First-principles data

Formula  Symmetry  System  Theory  E_vac − E_F [eV]
ScNi  Pm-3m  (110) surface, 13.3 Å film  DFT-r2SCAN  3.6
FeH3Na  P63/mmc, No. 194  (11-20)-oriented surface, 5.0 Å thick  DFT-r2SCAN  2.8
GaMg3  Pm-3m, No. 221  (311)-oriented surface, 11.7 Å thick  DFT-HSE06  3.7
CoSiZr  P4/nmm, No. 129  (100)-oriented surface, 16.7 Å thick  DFT (LDA)  4.1